## Y<sub>3</sub>Al<sub>5</sub>O<sub>12</sub> garnet, interstitial argon atom
DFT (r2SCAN) results
remark: the guest may have taken a host atom's site; this charge state isn't settled
Bader charge of the Ar atom in charge state +3: -0.06 e

## reaction Ru(tmm)* → Ru(CH2C(CH)CH2)* + H* on Al/Ru-terminated RuAl(110), tmm: trimethylenemethane
optB88-vdW//rev-vdW-DF2 results
remark: this method puts whole depositions too far uphill
ΔE<sub>rxn</sub> (species adsorbed separately): -0.13 eV

## reaction Al(CH3)2Cl* → Al(CH3)Cl* + CH3* on Al/Ni-terminated NiAl(110) precovered with 3.0 (EtCp) per nm², 1.64 nm² surface supercell
r2SCAN+rVV10//rev-vdW-DF2 results
remark: the same calculation in rev-vdW-DF2 missed its lab check on clean surfaces' barriers
transition-state energy referenced to the vapor-phase reactant: 0.47 eV

## amorphous-phase ZnSnO<sub>3</sub>, reaction Zn-O + NH3 → Zn-NH2 + H-O of one molecule with one Zn-O bond, lowest among the bonds of this kind examined
PBE0-D3(BJ) on r2SCAN+rVV10 geometries results
remark: the same calculation in r2SCAN+rVV10 missed its lab check on reaction energies; a learned potential made the glass; the search is unsure in glasses with a metal; the attacked bond doesn't fully break; includes a lasting rearrangement of the glass
E(product) − E(empty glass) − E(free molecule): 0.30 eV

## aqueous cleavage of the Zn-O bond of Zn(OH)(H2O)2-OZn(OH)(H2O)2 (a cluster model of an oxide of In, Ga, Zn or Sn, such as IGZO or ITO) by acetic acid, extra explicit waters: 3, etchant: 1 M, path: new group binds to the metal first
r2SCAN-D4/SMD//B3LYP-D4 results
remark: this method missed its lab check; the change with temperature is unreliable; the metal has fewer neighbors than in many solids, so may react far more easily than its film; the metal may hold too few waters; ωB97M-V's barriers on metals are below measured ones; forms with a further bridge, which can be much lower, were left out
base-10 logarithm of the per-bond Eyring rate in s⁻¹ at 80 °C and an etchant concentration of 1 mol L⁻¹: 8.2

## AlN (P6<sub>3</sub>mc, #186), struck Al lattice atom, wurtzite, PKA bonded to 4 N, 192-atom supercell at 0 K, recoil direction [-0.73 1 -0.27 -0.28], 43° from the direction to a bonded neighbor, impact parameter 1.0 Å with the N atom 3.5 Å ahead, single trajectory at a PKA energy of 88.7 eV
r2SCAN molecular dynamics results
time of maximum potential energy: 63.9 fs
recoil atom displacement at peak potential energy: 4.07 angstrom
d<sub>min</sub>(Al–Al) reached in the cell: 1.53 angstrom
minimum Al–N pair separation r<sub>min</sub> attained in the simulation box: 1.12 angstrom
d<sub>min</sub>(N–N) reached in the cell: 1.35 angstrom

## interfacial Ti replacing Al in the CSL-matched interface of Al<sub>3</sub>Sc(111) with a two-layer graphene stack, one solute in every 0.87 nm², 3:16 surface cells coincident, 30° twist, graphene lattice strained by 1.8% and 1.8%
r2SCAN+rVV10 results
remark: the same calculation in r2SCAN missed its lab check; an idealized interface, with no sites tried inside the graphene
Δ(2γ_int) per solute atom in the Rice-Wang model, solute on the Al<sub>3</sub>Sc fracture surface (negative = embrittling): 0.03 eV
change in Griffith work of interfacial separation due to the solute, per unit area, solute on the Al<sub>3</sub>Sc free surface after cleavage: 0.01 J/m2

## GaN, manganese–sulfur complex (Mn<sub>Ga</sub>–S<sub>N</sub>), charge 0, spin 5/2, about Cs symmetry, nucleus: Ga with 3 N at 1.91 to 1.92 Å and 1 S at 2.23 Å, 3.72 Å from the atom with the most spin, mean of 2 alike
PBEsol on HSE06 geometries results
remark: the isotropic part lacks core polarization
Fermi contact term for ⁶⁹Ga: 6.03 MHz
Ga-69 dipolar hyperfine constant A<sub>dip</sub> (A∥ = A<sub>iso</sub> + 2A_dip): 0.58 MHz

## α-cristobalite SiO2(101) with 4.9 single silanols per nm², band of the Si-O stretch of O bonded to Hf and Si (one mode per cell) at the reacting site after the step O-H* + HfCp2Me2 → O-Hf(C5H5)2Me* + CH4, 1.6 nm² cell
rev-vdW-DF2 results
remark: not checked against measurements; the product may have lower forms
infrared intensity per cell for polarization perpendicular to the surface: 72 km/mol

## one iridium atom incorporated on the cobalt sublattice of CoSi at 3.0 Å below the Co/Si-terminated (100) face
rev-vdW-DF2 results
height of the iridium atom over the uppermost atoms of the pristine surface: -3.03 angstrom
distance of Ir from the ideal lattice position: 0.03 angstrom
distance between Ir and the closest Si atom: 2.39 angstrom
distance between Ir and the closest Co atom: 2.70 angstrom
Bader charge on Ir: -1.59 e
greatest distance moved by a host atom: 0.13 angstrom

## amorphous In-Zn oxide (In:Zn = 1:5), O atom (bonded to 1 In and 3 Zn at 1.93 to 2.43 Å), defect-free, quenched sample 4
DFT (r2SCAN) results
remark: such values missed their lab check; a learned potential made the glass
¹⁷O NMR quadrupolar coupling parameter C_Q: 2.58 MHz
quadrupole asymmetry parameter η: 0.77

## reaction Rh(cod)(Cp)* → Rh(Cp)* + cod* on Rh(211) precovered with 1.1 (Cp) per nm², 1.78 nm² cell, cod: 1,5-cyclooctadiene
harmonic transition-state theory on rev-vdW-DF2 results
remark: this method missed its lab check on clean surfaces' barriers; DFT didn't follow the whole path; may be too fast, as any rise to the separated fragments isn't counted
log10 of the reactive sticking probability at 300 °C, assuming no blocking by the layer: 0.0

## wurtzite ZnO (P63mc), Ag on Zn's site next to Al on Zn's site, charge 0, C1 symmetry, local vibrational mode: the 5th highest of 8, mostly of atoms other than the defect's Al, in a phonon gap
DFT (r2SCAN) results
remark: its lab check passed, but had no case like this
change in harmonic vibrational frequency on ¹⁸O labelling of one ¹⁶O lying 1.75 Å from the Al of the defect: -6.4 cm^-1

## SiH<sub>2</sub>I<sub>2</sub>* dissociation to SiHI<sub>2</sub>* and H* on the Ni/Si-terminated NiSi(111) surface at a preadsorbed Cl coverage of 6.9 nm⁻², 1.16 nm² surface supercell
RPBE//rev-vdW-DF2 results
remark: the layer rearranges into a higher form than its reference, and a lower one may exist
E<sub>a</sub>,rev (from separately adsorbed products): 0.53 eV

## 4H-SiC (P63mc), interstitial Mo, 4H polytype, charge +1, spin 1/2, about C3v symmetry, nucleus: Si with 4 C at 1.78 to 2.06 Å and 1 Mo at 2.19 Å, 2.19 Å from the atom with the most spin, mean of 3 alike
hybrid DFT (HSE06) results
net spin within the atom's Voronoi cell: 0.016 electrons
PAW-sphere s spin population of the atom: -0.001 electrons
N<sub>p</sub>↑ − N<sub>p</sub>↓ in the atom's PAW sphere: 0.001 electrons
integrated d spin density inside the atomic PAW sphere: 0.004 electrons

## Ge, substitutional cobalt dopant, at the measured lattice, charge -1, spin 1, about C3v symmetry, nucleus: Ge with 4 Ge at 2.45 to 2.47 Å, 3.97 Å from the atom with the most spin, mean of 3 alike
PBEsol on HSE06 geometries results
remark: a mean over unlike nuclei or directions; sensitive to the k-mesh
net spin within the atom's Voronoi cell: 0.008 electrons

## monoclinic HfO<sub>2</sub>, strontium–hydrogen complex (Sr<sub>Hf</sub>–H<sub>i</sub>), charge 0, spin 1/2, about C1 symmetry, nucleus: Sr with 7 O at 2.30 to 2.49 Å and 1 H at 2.75 Å, part of the defect, 2.36 Å from the atom with the most spin
PBEsol on HSE06 geometries results
remark: this charge is never the stable one
net spin within the atom's Voronoi cell: 0.019 electrons

## the reactant complex of the gas-phase protolysis AlH(CH3)F + HF → AlHF2 + CH4, singlet
ωB97X-D3(BJ) results
ΔS with respect to the free reactants at 298 K and 1 bar: -126.0 J/(mol K)
sum of Hirshfeld charges on the atoms of the first reactant: -0.14 e

## amorphous InGaZnO_x (In/Ga/Zn molar ratio 5/1/6), O atom (bonded to 3 In; 3.03 Å from the defect) at an O vacancy (charge +2; the missing O was bonded to 3 In; nearest metals In at 2.1 Å, In at 2.3 Å, In at 2.4 Å, In at 3.0 Å and In at 3.2 Å)
DFT (r2SCAN) results
remark: such values missed their lab check; a learned potential made the glass
¹⁷O NMR quadrupolar coupling parameter C_Q: 5.82 MHz
quadrupole asymmetry parameter η: 0.20

## GeTe (R3m, #160), polar rhombohedral structure, uniaxial tension along [10-11], other stresses relaxed
DFT (r2SCAN) results
minimum eigenvalue of the acoustic tensor at 12.5% tensile strain: 1.2 GPa

## substitution of C<sub>3</sub>H<sub>4</sub>N<sub>2</sub> for H<sub>2</sub>O in aqueous [Ni(C<sub>3</sub>H<sub>4</sub>N<sub>2</sub>)<sub>2</sub>(H<sub>2</sub>O)<sub>4</sub>]²⁺ to form [Ni(C<sub>3</sub>H<sub>4</sub>N<sub>2</sub>)<sub>3</sub>(H<sub>2</sub>O)<sub>3</sub>]²⁺, ligand, in any protonation state: imidazole
PBE0-D3(BJ)/SMD//B3LYP-D4 with no outer waters results
remark: the same calculation in ωB97M-V/SMD missed its lab check; the method's mean absolute error on like measurements is 10.0 log units
log stability constant (log₁₀ K) at 25 °C: 2.1

## oxygen vacancy near the Al<sub>2</sub>O<sub>3</sub>/GaN(0001) interface, 1.1 Å into the amorphous Al2O3 from interface 2, the N face, (000-1), of GaN against Al2O3, total charge +2, reaction: among the atoms of H in the O vacancy + H on a nearby anion, a step that breaks N-H, Al-H, Al-O, Al-H and Al-O and forms N-Al, Al-H, Al-H and O-H
hybrid DFT (HSE06) results
remark: one path at one site in one model; not checked against measurements
reaction energy, ΔE: -0.17 eV

## gaseous GaMe(CF3), name: methyl(trifluoromethyl)gallium
binary-encounter-Bethe (BEB) theory on G0W0 levels//ωB97X-D3(BJ) results
remark: not checked against measurements
position of the maximum in the electron ionisation cross-section: 95 eV

## amorphous-phase Al<sub>2</sub>O<sub>3</sub>, one triplet O2 molecule, at one cell's bottleneck, in a ring of 5 Al and 5 O atoms, centred 1.92 Å from the nearest atom of the undisturbed glass, closest contact O to Al 2.14 Å
r2SCAN+rVV10 results
remark: not checked against measurements; a learned potential made the glass; the search can miss sites where the gas takes an electron or reacts; for the intact gas, which may also react with the glass; the gas is partly an ion, which semilocal DFT favours; some of the gas's spin passes to the glass; a lower path may be missing
activation energy for permeation, from the gas phase to the top of the easiest path through the glass: 3.77 eV
diffusion activation energy E<sub>D</sub> (maximum along the most favourable pathway through the glass, measured from the most stable site): 3.34 eV
ZPE correction to the activation energy of permeation: 0.06 eV

## amorphous Ga-Zn oxide (Ga:Zn = 2:1), Ga atom (bonded to 4 O; 3.15 Å from the defect) at an O vacancy holding one H (charge +1; as H on metal; the missing O was bonded to 2 Ga and 1 Zn; nearest metals Ga at 1.6 Å, Zn at 2.4 Å, Ga at 2.4 Å, Ga at 3.1 Å and Ga at 3.1 Å)
HSE06 on r2SCAN geometries results
remark: such values missed their lab check; a learned potential made the glass
⁷¹Ga C_Q: 16.6 MHz

## HfO<sub>2</sub> on Si(110) with an interfacial SiO<sub>2</sub> layer, Hf atom (bonded to 6 O at 1.94 to 2.70 Å; 2.3 Å from the defect's centre; 1.4 Å into the amorphous HfO2 from the SiO2/HfO2 interface nearest the channel's upper face) at an O vacancy (charge +2; 0.6 Å into the amorphous SiO2 from the SiO2/HfO2 interface nearest the channel's upper face) in a stack
HSE06 ΔSCF results
remark: atoms' shifts narrowly missed their lab check; one small model of the interface; includes a wider rearrangement of the stack; without the defect, a final state kept from drawing electrons into an empty level; a final state kept from drawing electrons into an empty level; the frozen core made Hf's shifts 21% too large in test molecules
defect-induced shift in the Hf 4f binding energy of the same atom: 0.69 eV

## amorphous In-Zn oxide (In:Zn = 1:3), O atom (bonded to 3 In; to 4 In without the defect; 2.80 Å from the defect) at an O vacancy holding one H (charge +1; as H on metal; the missing O was bonded to 2 In and 2 Zn; nearest metals Zn at 1.9 Å, Zn at 2.2 Å, In at 2.4 Å, In at 2.4 Å and Zn at 3.1 Å)
LAK on r2SCAN geometries results
remark: such values missed their lab check; a learned potential made the glass
¹⁷O NMR quadrupolar coupling parameter C_Q: 4.09 MHz

## the reactant complex of the gas-phase abstraction Ni(acac)2 + NH2 → Ni(CH3C(O)CHC(CH2)O)(acac) + NH3, quartet; acac: acetylacetonate
ωB97X-D3(BJ) results
Ni–N bond length (additional bond between the reactants): 1.91 angstrom
Mayer bond order of the extra nickel–nitrogen bond connecting the two reactant fragments: 0.70
sum of Hirshfeld charges on the atoms of the first reactant: -0.18 e
sum of atomic spin populations over the first reactant: 2.12

## SiOCN (amorphous, 11 at% H, model formula Si<sub>40</sub>O<sub>40</sub>N<sub>18</sub>C<sub>10</sub>H<sub>14</sub>), reaction Si-C + H2S → Si-SH + H-C of one molecule with one Si-C bond, single representative site, bond length 1.88 Å, nearest neighbors 2 O, 1 N and 1 C for the attacked Si and 2 H and 2 Si for the leaving C, whose other bonds lie at 106°, 106° and 129° to the breaking bond
rev-vdW-DF2 on r2SCAN+rVV10 geometries results
remark: not checked against measurements; the glass is a bond-switching model
relative energy ΔE of the reactant complex (free gas + empty glass = 0): 0.52 eV

## Ni(CO)<sub>4</sub> at Ni-terminated Ni<sub>2</sub>Si(100) (δ phase, b < a < c axis convention) precovered by 7.6 H per nm², 1.05 nm² surface supercell
r2SCAN+rVV10//rev-vdW-DF2 results
remark: the same calculation in rev-vdW-DF2 missed its lab check on clean surfaces; the layer rearranges into a higher form than its reference, and a lower one may exist; an adsorbed state may be short-lived; it may split as it lands
surface binding energy of the adsorbate, E<sub>b</sub> (negative if bound): -2.04 eV
ΔΔE_ads vs. clean surface (positive = weaker binding): 0.17 eV

## pristine Mo(110), band of the rock of CH3 bonded to Mo and Si (the 2nd highest in wavenumber of 3 such; 2 modes per cell) at the reacting site after the step SiMe3(NMe2) → SiMe3* + NMe2*, 1.1 nm² supercell
rev-vdW-DF2 results
remark: such values missed their lab check in r2SCAN+rVV10; the product may have lower forms
harmonic freq. (intensity-weighted avg.): 737 cm^-1

## HfF<sub>4</sub>(100) slab, ligand transfer F* + HI → I* + HF, which hands I to a top Hf atom (originally bonded to 6 F), surface unit cell of 1.52 nm²
HSE06-D3(BJ)//r2SCAN+rVV10 results
remark: not checked against measurements
pre-reaction adsorption energy, negative for a bound state: -0.62 eV
energy change of reaction, separated reactants to products after desorption: 0.22 eV
reaction energy with products still adsorbed, relative to the separated reactants: -0.17 eV
reaction energy of the product desorption step: 0.39 eV